Calculated properties

PtAg (P4/mmm) was studied in DFT (PBE) (remark: doubtful: the cell and its end members may not have kept one structure), where its enthalpy of mixing ΔH_mix with respect to pure Fm3̄m platinum and Fm3̄m silver equals 51.85 meV atom⁻¹.